1. a-SiO2/a-HfO2 (oxide layer: 75% P + 25% Ge): r²SCAN (remark: a learned potential made the glass) energy per cation relative to the crystalline oxide -0.499 eV